DFT results

Task: estimate the r2SCAN+rVV10 result for the reaction O-SnMe(NMe2)2* + H2O → O-SnMe(NMe2)(OH)* + HNMe2 (co-reactant's ligand exchange; following O-H* + SnMe(NMe2)3 → O-SnMe(NMe2)2* + HNMe2; the grafted Sn is bonded to one O and one OH of the surface) on hydroxylated β-Ga2O3(010), with 5.8 terminal OH and 5.8 bridging OH per nm² (1.37 nm² cell).
Answer: Sn-N distance at the transition state (a bond that the reaction breaks) 2.12 Å and lower bound on the transition state's imaginary frequency 87 cm-1